First-principles data

* hydroxylated α-Al2O3 (0001) with a bridging OH density of 15.3 nm⁻², reaction O-InMe2* + H2O → O-InMe(OH)* + CH4 (co-reactant's ligand exchange; following O-H* + InMe3 → O-InMe2* + CH4; the grafted In is bonded to one O and one OH of the surface), simulation cell of area 1.37 nm²: r²SCAN+rVV10 (remark: this method missed its lab check on barriers) activation barrier (from the adsorbed state) 1.00 eV, transition-state energy (relative to the separated reactants) 0.21 eV, reverse barrier (from the adsorbed products) 1.24 eV